DFT results

compound	space group	method	result
cubic Laves phase CaRh2	-	r2SCAN+rVV10	magnetic moment per atom 0.00 μB per atom
antifluorite Ca2Si	-	DD-r2SCANH	DD-r2SCANH minimum direct gap minus fundamental gap 0.02 eV
trigonal CaIn2Te3I2	P3m1, trigonal	r2SCAN+rVV10	splitting between the top two valence bands at the VBM 0.61 eV; minimum energy separation to the next conduction band for states near the CBM 0.32 eV; smallest energy separation to the next band among states near the valence band maximum 0.11 eV; mean in-plane effective mass of electrons me* 0.41 m0
SrS3	Aea2	r2SCAN	formation enthalpy -1.21 eV per atom